DFT results

compound & case & theory & remark & Ni 2p3/2 binding energy (referenced to the Fermi level, calibrated to one measured line) [eV] \\
\hline
bare NiSi(010), in the setting Pnma, whose b is the shortest axis & surface Ni atom (bonded to 6 Si, and to Si of the adsorbate; 1.3 Å below the adsorbate-free surface's top heavy atom) beside reacted SiH2 (split into SiH (on Ni and Si) and H (on Ni)), coverage 0.89 per nm² & RPBE ΔSCF on r2SCAN+rVV10 geometries & its lab check passed, but had no case like this; the thin slab distorts; the surface is metastable, as it has a lower form; its calibration, in a metal, may not carry over; other products may be lower & 853.36 \\